Simulation summary

Calculations on the (11-20) surface of rhombohedral SnSi3 (R3m) (film thickness: 6.1 Å, termination: H) with HSEsol yield a valence band maximum below the vacuum level of 5.22 eV.
With optB88-vdW, we obtain for Ti6CN5 (C2/m) a DOS near E_F (about ±0.4 eV) of 0.378 states/eV per atom.
With PW91, we obtain for a S atom occupying an O lattice site in a sheet of H3OCl (1 out of 4) (remark: doubtful) a valence band maximum below the vacuum level of 7.80 eV.
Calculations on monoclinic Ti2TaNbV2N6 (C2) with PET-OMAD-S (machine-learned potential) yield a highest Γ-point phonon frequency of the simulation cell of 700.7 cm⁻¹ and a mixing energy relative to TiNbVN3 and TiTaVN3 in the Imm2 structure of -1.770 meV per atom.
Calculations on the (11-20) surface of rhombohedral GaAlNP (R3m) (3.5 Å thick film) with HSEsol yield a valence band maximum below the vacuum level of 6.49 eV.
With PBEsol, we obtain for the (100) surface of tetragonal LaOs2Si2 (I4/mmm) (8.4 Å thick film) a work function Φ of 4.30 eV.
Calculations on hexagonal Sr4AlGa3Ge4 (P-6m2) with PBEsol yield a DOS near E_F (about ±0.4 eV) of 0.402 states/eV per atom and a highest Γ-point phonon frequency of the simulation cell of 346.6 cm⁻¹.
Calculations on an isolated sheet of rhombohedral Ga2TeSe (R3m) (number of layers: 4) with HSE06@PBE (remark: doubtful) yield a conduction band minimum below the vacuum level of 3.58 eV.
Calculations on triclinic Al4In2WO12 (P1) with r²SCAN yield an E_form of -2.62 eV/atom.
Calculations on a neutral vacant W site in a sheet of WSSe (36-atom simulation cell) with PBE (remark: doubtful) yield a conduction band minimum below the vacuum level of 4.69 eV.
Calculations on the (010) surface of NiSb2 (Pnnm) (12.7 Å film) with MACE-MPA-0 (machine-learned potential) yield a surface energy of 0.60 J/m2.
Calculations on a sheet of MgSn4GeO6 with PBEsol yield a mean nearest-neighbour distance of 2.078 Å, a thickness t measured between outermost atomic centres of 2.475 Å, a lattice parameter along the a axis of 5.347 Å, a unit-cell parameter b of 15.98 Å, an average distance from Sn to its 4 nearest neighbors of 2.227 Å and an average distance from Ge to its 4 nearest neighbors of 2.086 Å.